At the PBEsol level, a C-for-N substitution (C<sub>N</sub>) (next to 3 Mo and 3 Nb) in NbMoN<sub>2</sub> (P-6m2) (25% C-doped) shows a lattice constant a of 2.912 Å, a lattice constant c of 11.31 Å, a mean distance from the doped site to its 6 nearest neighbours of 2.202 Å and a change in volume per atom of 0.933 %.

According to PBEsol, NiAl<sub>3</sub> (R-3m) has a lattice constant a of 2.824 Å, a lattice constant c of 24.61 Å, a density of 4.091 g/cm³, a mean distance to the nearest neighbour of 2.534 Å and a shortest distance between two atoms of 2.444 Å. Measurements on NiAl3 (Pnma) find a density of 3.957 g/cm³ (X-ray).

According to PBE, Ta<sub>3</sub>Al<sub>5</sub> (Pmmm) has a lattice constant a of 3.869 Å, a lattice constant b of 4.084 Å and a lattice constant c of 8.316 Å.

According to PBE, a Ti-for-W substitution (Ti<sub>W</sub>) in WGeSi (I4mm) (1 out of 9) has a lattice constant a of 3.287 Å, a lattice constant c of 8.107 Å, a mean distance from the doped site to its 10 nearest neighbours of 2.687 Å and a change in volume per atom of 0.378 %.

At the PBE+D3(BJ) level, ordered Ga<sub>0.5</sub>Al<sub>0.5</sub>Te (P3m1) shows a lattice constant a of 4.065 Å, a lattice constant c of 33.60 Å, a density of 4.863 g/cm³, a mean distance to the nearest neighbour of 2.581 Å and a mean spacing of the layers of 8.399 Å.

At the PBEsol level, a two-dimensional (2D) nanosheet of WHfSTe<sub>3</sub> shows a lattice constant a of 3.487 Å, a lattice constant b of 6.240 Å and a height between the outermost atoms of 3.844 Å.

According to r2SCAN, a Ga-for-Pt substitution (Ga<sub>Pt</sub>) in Ir<sub>7</sub>Pt (Cmmm) (1 out of 4) has a lattice constant a of 5.459 Å, a lattice constant b of 7.714 Å, a lattice constant c of 5.462 Å, a mean distance from the doped site to its 12 nearest neighbours of 2.718 Å and a change in volume per atom of -0.245 %.

According to PBEsol, ordered Sn<sub>0.5</sub>Si<sub>0.5</sub>O<sub>2</sub> (P-42<sub>1</sub>m) has a lattice constant a of 4.477 Å, a lattice constant c of 5.937 Å, a density of 5.884 g/cm³, a mean distance to the nearest neighbour of 1.839 Å and a shortest distance between two atoms of 1.802 Å.

At the PBEsol level, CdS (P6<sub>3</sub>/mmc) shows a lattice constant a of 3.815 Å, a lattice constant c of 6.376 Å, a density of 5.971 g/cm³, a mean distance to the nearest neighbour of 2.719 Å and a shortest distance between two atoms of 2.719 Å. In experiments on CdS (P63mc), the density is 4.82 g/cm³ (300 K).

At the PBE+D3(BJ) level, a Te-for-Se substitution (Te<sub>Se</sub>) (site 2 of 4) in ordered W<sub>0.75</sub>Mo<sub>0.25</sub>Se<sub>2</sub> (Pmm2) (1 out of 16) shows a lattice constant a of 3.289 Å, a lattice constant b of 12.85 Å, a lattice constant c of 5.698 Å, a mean distance from the doped site to its 3 nearest neighbours of 2.701 Å and a change in volume per atom of 1.508 %.

According to PBEsol, a thin film exposing the (001) face of TiSi<sub>2</sub> (film thickness ~7 Å) has a lattice constant a of 3.518 Å, a lattice constant b of 13.35 Å, a mean distance to the nearest neighbour of 2.454 Å and a height between the outermost atoms of 5.534 Å.

At the PBE+D3(BJ) level, a Br-for-Se substitution (Br<sub>Se</sub>) (site 1 of 3) in ordered GaSe<sub>0.75</sub>S<sub>0.25</sub> (P3m1) (1 out of 12) shows a lattice constant a of 3.745 Å, a lattice constant c of 15.82 Å, a mean distance from the doped site to its 3 nearest neighbours of 2.700 Å and a change in volume per atom of 0.454 %.

At the PBE level, a Ga-for-Ge substitution (Ga<sub>Ge</sub>) in ordered Si<sub>0.5</sub>Ge<sub>0.5</sub>O<sub>2</sub> (Pnc2) (1 out of 4) shows a lattice constant a of 4.730 Å, a lattice constant b of 4.242 Å, a lattice constant c of 5.269 Å, a mean distance from the doped site to its 6 nearest neighbours of 1.969 Å and a change in volume per atom of 1.348 %.

According to r2SCAN, an Au-for-Pt substitution (Au<sub>Pt</sub>) in C15 CaPt<sub>2</sub> (Fd-3m) (25% Au-doped) has a lattice constant a of 7.735 Å and a mean distance from the doped site to its 6 nearest neighbours of 2.734 Å.

At the PBEsol level, an As-for-Si substitution (As<sub>Si</sub>) (site 4 of 4) in SnGe<sub>7</sub>Si<sub>4</sub> (P3m1) (1 out of 12) shows a lattice constant a of 4.030 Å, a lattice constant c of 19.64 Å, a mean distance from the doped site to its 4 nearest neighbours of 2.521 Å and a change in volume per atom of 1.024 %.

According to PBE, a Si-for-Al substitution (Si<sub>Al</sub>) (site 2 of 4) in IrAl (P3m1) (biaxial ε<sub>∥</sub> = -3% on (0001), doping level 1/16) has a lattice constant a of 2.777 Å, a lattice constant c of 16.77 Å, a mean distance from the doped site to its 12 nearest neighbours of 2.644 Å and a change in volume per atom of -0.202 %.